Crystal, Case, Theory, Remark, log10 of the rate constant from the adsorbed state in s⁻¹ at 400 °C
OH-terminated amorphous SiO2 (4.1 OH nm⁻²), "reaction O-[C3H9Si]* + SiH2I2 → O-SiH2I* + [C3H9Si]I at a full inhibitor layer of (dimethylamino)trimethylsilane (bound by SiMe3(NMe2) + H* → SiC3H9* + C2H7N; 2.8 per nm²), less one molecule per cell,, 1.45 nm² periodic slab, gas held at 10 Pa", transition-state theory on HSE06-D3(BJ)//r²SCAN+rVV10, not checked against measurements; one patch of a glass that a learned potential made; the slab has a lower form; with estimated vibrations, -5.7